First-principles data

Within DFT-PBE, Na₄PtCrSe₄ in #4 is found to have a calculated band gap of 0.88 eV.
Rb₂WO₄ in #12 was studied in DFT-PBE, where its net moment equals 0.00 μB/atom.